Compound & Symmetry & Functional & Remark & Highest phonon wavenumber at q = 0 (without LO–TO splitting) [cm-1] \\
\hline
orthorhombic ordered Hf0.5Ti0.5B & Pmc2_1 & PET-OMat-S (machine-learned potential) & without LO-TO splitting & 723 \\